Task: estimate the r2SCAN meta-GGA result for W5Mo6Al (space group Immm).
Answer: permittivity at 633 nm (ε1) 1.4 and permittivity at 633 nm (ε2) 29

Q: What does r2SCAN shifted to the HSE06 gap give for CuPd2O5 (space group C2/c)?
A: The refractive index at long wavelengths is 3.40, the electronic permittivity is 11.6, the refractive index at 589 nm is 4.35, the birefringence at long wavelengths is 0.312, the birefringence at 589 nm is 0.629 and the onset of direct absorption at 1 per μm is 1.73 eV.

Q: What does r2SCAN meta-GGA give for Ir₄Y₃Zr₇ (space group C2/m, No. 12)?
A: The absorption of a small sphere in water (400 to 700 nm) is 15 μm²/μm³ and the absorption of a small sphere in water (700 to 1350 nm) is 5.6 μm²/μm³.

Q: What does r2SCAN meta-GGA give for Pt₂Y₃Zn (space group P4/mmm, No. 123)?
A: The energy of formation is -0.99 eV/atom.

Task: estimate the r2SCAN meta-GGA result for CuMg₈Rh₂ (space group C2/m, No. 12).
Answer: states at the Fermi level per eV per atom of its element (Rh 4d) 0.31 and states at the Fermi level per eV per atom of its element (Cu 3d) 0.060

Task: estimate the r2SCAN meta-GGA result for In₂S₆Ta₃ (space group R32, No. 155).
Answer: mean Bader charge (In) 0.64 e, mean Bader charge (Ta) 1.71 e and mean Bader charge (S) -1.07 e

Task: estimate the r2SCAN meta-GGA result for BaGe₄Pd₄ (space group I4/m, No. 87).
Answer: bulk modulus 92 GPa

Q: What does r2SCAN meta-GGA give for Al₄Si₃Sr₂Zn (space group P4̄m2, No. 115)?
A: The plasma frequency is 5.13 eV, the rms Fermi velocity is 9.65 ×10⁵ m/s, the resistivity times mean free path is 19.1 ×10⁻¹⁶ Ω m², the lowest plasma frequency is 1.62 eV, the highest plasma frequency is 6.17 eV and the resistivity times mean free path along best axis is 13.5 ×10⁻¹⁶ Ω m².

Q: What does r2SCAN+rVV10 give for GeInSe₃Tl (space group P2₁/m, No. 11)?
A: The energy of formation is -0.50 eV/atom.

Q: What does r2SCAN meta-GGA give for RhIrZn2 (space group Cm)?
A: The plasma frequency is 4.96 eV, the rms Fermi velocity is 6.56 ×10⁵ m/s, the resistivity times mean free path is 14.2 ×10⁻¹⁶ Ω m², the lowest plasma frequency is 3.35 eV, the highest plasma frequency is 5.67 eV and the resistivity times mean free path along best axis is 11.2 ×10⁻¹⁶ Ω m².

Q: What does r2SCAN meta-GGA give for Ni7RhPt2 (space group P-1)?
A: The theoretical band gap with spin-orbit coupling is 0.00 eV.

Q: What does HSE06 hybrid DFT give for Cs₄Mo₅O₂₂P₂ (space group C222₁, No. 20)?
A: The theoretical band gap is 4.79 eV.

Task: estimate the r2SCAN meta-GGA result for F₇HfLa (space group P2₁, No. 4).
Answer: mean Bader basin volume (La) 17.9 Å³, mean Bader basin volume (Hf) 9.8 Å³ and mean Bader basin volume (F) 16.5 Å³

Q: What does r2SCAN+U give for Cr₂O₈PaSr (space group I4̄m2, No. 119)?
A: The net moment is 0.08 μB/atom.

Task: estimate the r2SCAN shifted to the HSE06 gap result for CdO₆RhSr₃ (space group R3̄c, No. 167).
Answer: refractive index at long wavelengths 2.51, electronic permittivity 6.28, birefringence at long wavelengths 0.603, birefringence at 589 nm 0.818, onset of direct absorption at 1 per μm 1.58 eV and theoretical onset above band gap 0.18 eV

Task: estimate the r2SCAN meta-GGA result for Ca₂Pd₂Pt (space group Immm, No. 71).
Answer: field gradient Vzz (Ca) -2.08 ×10²¹ V/m², field gradient's asymmetry (Ca) 0.10, quadrupole coupling size (Ca) 2.06 MHz, highest NQR line (Ca) 0.440 MHz, field gradient Vzz (Pd) 11.4 ×10²¹ V/m² and field gradient's asymmetry (Pd) 0.29

Task: estimate the r2SCAN meta-GGA result for Au₃Ge₄RhSr₂ (space group P4̄m2, No. 115).
Answer: resistivity times mean free path along worst axis 48.4 ×10⁻¹⁶ Ω m²

Task: estimate the r2SCAN meta-GGA result for RuY₂Zn₁₆ (space group R3m, No. 160).
Answer: states at the Fermi level 0.36 per eV per atom

Task: estimate the r2SCAN with spin–orbit coupling result for I₄Rb₂Zn (space group P2₁/m, No. 11).
Answer: valence spin splitting 0.00 meV, valence spin splitting coefficient α 0.00 eV Å, conduction spin splitting 0.00 meV and conduction spin splitting coefficient α 0.00 eV Å

Q: What does r2SCAN meta-GGA give for Hf₂In₅Ni₂Zr₂ (space group P2/m, No. 10)?
A: The unscreened plasma energy of free electrons is 2.98 eV, the least unscreened plasma energy over polarisations is 2.27 eV, the lowest plasmon is 14.03 eV, the sunlight absorbed by an opaque piece is 44 %, the daylight through a 10 nm film is 21 % and the width of hyperbolic range is 0.00 eV.

Q: What does r2SCAN meta-GGA give for ordered Sr₀.₅Ca₀.₅ZnSn (space group P3̄m1, No. 164)?
A: The energy of formation is -0.59 eV/atom.

Task: estimate the r2SCAN+rVV10 result for Sr3AsN (space group Pm-3m).
Answer: electron density of states mass 0.58 m_e, effective density of conduction states at 300 K 1.1e+19 per cm³, distance to the next conduction band 0.00 eV, hole mass 0.52 m_e, hole density of states mass 0.96 m_e and effective density of valence states at 300 K 2.4e+19 per cm³

Task: estimate the r2SCAN meta-GGA result for TaNbRh2 (space group P4/mmm).
Answer: energy of formation -0.48 eV/atom

Task: estimate the r2SCAN+rVV10 result for Cl₈Ge₂PuRb (space group P1̄, No. 2).
Answer: site moments (Pu) 4.69 μB

Q: What does r2SCAN meta-GGA give for F₅Rb₂Sc (space group C2/m, No. 12)?
A: The theoretical band gap is 7.45 eV.

Q: What does r2SCAN meta-GGA give for RhSF (space group P21/c)?
A: The elastic constant (C11) is 167 GPa, the elastic constant (C12) is 109 GPa, the elastic constant (C13) is 108 GPa, the elastic constant (C22) is 150 GPa, the elastic constant (C23) is 93.3 GPa and the elastic constant (C33) is 172 GPa.

Q: What does r2SCAN meta-GGA give for EuO₇Si₂Y (space group C2, No. 5)?
A: The site moments (Eu) is 5.94 μB.

Q: What does r2SCAN+U give for Cl₂Fe₂O (space group Fddd, No. 70)?
A: The nearest neighbours (Fe–O) is 2.01 Å and the nearest neighbours (Fe–Cl) is 2.51 Å.

Q: What does r2SCAN with spin–orbit coupling give for Bi₂K₃S₆Y (space group C2/m, No. 12)?
A: The valence spin splitting is 0.00 meV, the valence spin splitting coefficient α is 0.00 eV Å, the conduction spin splitting is 0.00 meV and the conduction spin splitting coefficient α is 0.00 eV Å.

Task: estimate the r2SCAN meta-GGA result for alpha-AlLiO₂ (space group R3̄m, No. 166).
Answer: distance to the next valence band 0.06 eV

Q: What does r2SCAN meta-GGA give for AuNbZr₆ (space group I4/mmm, No. 139)?
A: The elastic constant (C11) is 151 GPa, the elastic constant (C12) is 78.3 GPa, the elastic constant (C13) is 95.8 GPa, the elastic constant (C33) is 128 GPa, the elastic constant (C44) is 45.2 GPa and the elastic constant (C66) is 46.2 GPa.

Task: estimate the r2SCAN meta-GGA result for RuTiV₂ (space group F4̄3m, No. 216).
Answer: magnetisation 0.33 T and spin polarisation at Fermi level -54 %